Within GGA-PBEsol, the In_Au defect in AuCuAl (Ama2, No. 40) (1/12 substitution) is found to have an electronic density of states near the Fermi level (within about 0.4 eV) of 0.241 states/eV per atom.